{"compound": "Ge(111):H with one H bonded to each outermost Ge", "system": "reaction Ge-H* + TiCl4 → Ge-TiCl3* + HCl (ligand exchange on a hydrogen-ended surface), 1.25 nm² simulation cell", "method": "rev-vdW-DF2//r2SCAN+rVV10", "remark": "not checked against measurements", "activation barrier relative to the adsorbed state [eV]": 1.56, "ETS − E(separated reactants) [eV]": 1.27, "reverse reaction barrier relative to the adsorbed product state [eV]": 0.62, "overall kinetic barrier for reaction and desorption (largest cumulative climb between any state and a later one) [eV]": 1.56}
{"compound": "amorphous SiO2 surface with 1.4 free OH/nm²", "system": "etch step (*O)2SiF2 + HF(g) + H2O(g) → (*O)SiF3 + *OH + H2O(g) (HF breaking the Si-O back bond, with H2O as the proton's relay; once the site has reacted with 1 HF), Si site with initial bond lengths Si-F 1.58, 1.58 Å and Si-O 1.59, 1.61 Å, breaking the 1.61 Å bond, 1.45 nm² cell", "method": "rev-vdW-DF2//r2SCAN+rVV10", "remark": "r2SCAN+rVV10 missed its lab check on barriers; one patch of a glass that a learned potential made; one site of one small amorphous model; the surface is metastable, as it has a lower form", "activation barrier relative to the adsorbed reactants [eV]": 1.04, "energy of the transition state with respect to the infinitely separated reactants [eV]": -0.22, "activation energy of the reverse reaction starting from the adsorbed products [eV]": 1.18}
{"compound": "Si(100)-(2×1), with one Cl on each dimer atom", "system": "etch step (*O)2(*SiCl)SiCl + Cl(g) → (*O)2SiCl2 + *SiCl• (Cl• breaking the Si-Si dimer bond; O inserted in two of its back bonds), 1.18 nm² cell", "method": "HSE06-D3(BJ)//r2SCAN+rVV10", "remark": "this method missed its lab check on barriers; a lower path may exist; its electronic state is in doubt; semilocal DFT tends to lower or remove radicals' barriers", "activation barrier relative to the adsorbed state [eV]": 0.52, "activation energy of the reverse reaction [eV]": 2.34}
{"compound": "β-Si3N4(0001) with 6.0 NH2 and 6.0 NH per nm²", "system": "etch step (*N)2(*NH)SiF + HF(g) → (*N)2SiF2···*NH2 (HF adding across the Si-N back bond (to *NH); biaxially strained by +4%), 1.62 nm² cell", "method": "HSE06-D3(BJ)//r2SCAN+rVV10 with a CCSD(T) cluster correction", "remark": "r2SCAN+rVV10 missed its lab check on barriers; a higher saddle may lie on the way", "activation barrier relative to the adsorbed reactants [eV]": 1.49}